Simulation summary

Mg-In-Bi compound Mg₂InBi (space group P2₁/m) / r²SCAN+rVV10 / E_f: -0.1 eV/atom
Ni₁₂Pt₂Ge₇ (nickel platinum germanide) (space group P6̄) / DFT-r2SCAN / E_f: -0.2 eV/atom
Gd6C2O3N (space group C2/m) / DFT-r2SCAN / E_f: -2.1 eV/atom
Ta₂MnB₂ (tantalum manganese boride) (space group Immm) / DFT-r2SCAN / E_f: -0.7 eV/atom
Fe-Rh-Pt compound FeRh₂Pt (space group P4/mmm) / DFT-r2SCAN / E_f: -0.2 eV/atom
CoCr₂TiO₆ (cobalt chromium titanium oxide) (space group R3) / r²SCAN+U / E_f: -2.4 eV/atom
K₂SrPbO₄ (potassium strontium lead oxide) (space group P2/m) / DFT-r2SCAN / E_f: -1.8 eV/atom
CrTaO₄ (chromium tantalate) (space group P2₁/c) / r²SCAN+U / E_f: -2.9 eV/atom
Y₂Rh₃CuSi₄ (yttrium rhodium copper silicide) (space group P4̄m2) / DFT-r2SCAN / E_f: -0.9 eV/atom
SrPdPt₃B (strontium palladium platinum boride) (space group P6/mmm) / DFT-r2SCAN / E_f: -0.7 eV/atom
CdV2O(PO4)2 (space group Pnma) / r²SCAN+U / E_f: -2.4 eV/atom
Sr2Mg3Au2 (space group C2/m) / DFT-r2SCAN / E_f: -0.5 eV/atom
TaNb2Ru (space group P4/mmm) / DFT-r2SCAN / E_f: -0.2 eV/atom
CeThNi2Ge2 (space group P-3m1) / DFT-r2SCAN / E_f: -0.8 eV/atom
Th₄BTe₂Se (space group P2/m) / r²SCAN+rVV10 / E_f: -1.2 eV/atom
BaYZn₂Ge₂ (barium yttrium zinc germanide) (space group P6₃/mmc) / DFT-r2SCAN / E_f: -0.7 eV/atom
La7Sb (space group Fm-3m) / DFT-r2SCAN / E_f: -0.3 eV/atom
Ag3Bi8S13 (space group C2/m) / r²SCAN+rVV10 / E_f: -0.4 eV/atom
Sc2PdCu2 (space group P4/mbm) / DFT-r2SCAN / E_f: -0.4 eV/atom
Fe₁₉Si₁₂O₄₈ (space group P1̄) / r²SCAN+U / E_f: -2.3 eV/atom
Sr₆Te₃SeS₂ (space group C2/m) / r²SCAN+rVV10 / E_f: -2.2 eV/atom
C₁₁H₁₇NO₅ (space group P2₁) / r²SCAN+rVV10 / E_f: -0.3 eV/atom
NaLa₂PtO₆ (sodium lanthanum platinum oxide) (space group P2₁/c) / DFT-r2SCAN / E_f: -2.4 eV/atom
Na₂CeSbS₄ (space group P2/m) / DFT-r2SCAN / E_f: -1.4 eV/atom